According to r²SCAN+D3(BJ), C10H14MgN4O8 in No. 2 (at 3 GPa) (remark: doubtful) has a direction-averaged hole mass mh (harmonic mean) of 3.720 mₑ.
At the DFT-PBEsol level, Cs2KAg3O6 in No. 12 (on the lattice of KRb2Ag3O6) shows a direction-averaged hole mass mh (harmonic mean) of 1.694 mₑ.
According to AM05, hexagonal SrNiO3 (+1.6% biaxial strain in the (11-20) plane) (remark: doubtful) has a direction-averaged hole mass mh (harmonic mean) of 3.295 mₑ.
According to r²SCAN+D3(BJ), RuSb4 in No. 20 has a direction-averaged hole mass mh (harmonic mean) of 0.741 mₑ.